DFT results

DFT-r2SCAN gives Ca2Cu2Ga intermetallic in #71 a Ca 3d PDOS at E_F (states/eV/Ca atom) of 0.36, a Cu 3d PDOS at E_F (states/eV/Cu atom) of 0.094, a Ga 4s PDOS at E_F (states/eV/Ga atom) of 0.026 and a Ga 4p PDOS at E_F (states/eV/Ga atom) of 0.73.